Calculated properties

According to r2SCAN+rVV10, Cr substituting for Se (site 2 of 2) in β-SeO2 [Pmc21] (1 in 8) (remark: doubtful) has a maximum site-projected spin moment of 1.544 μB.

According to r2SCAN0, Nb substituting for Si (site 1 of 2) in two-layer pseudowollastonite (CaSiO3) [C2/c] (1 in 6) (remark: doubtful: differences from other cells or methods may come from unequal k-meshes, smearings or other settings) has a maximum site-projected spin moment of 0.768 μB.

According to r²SCAN, NiGaF6 [R-3] has a maximum site-projected spin moment of 2.248 μB.

At the LDA level, a 2D sheet of PbMnBr4 [P2/m] (N = 2 layers) shows a maximum site-projected spin moment of 4.339 μB.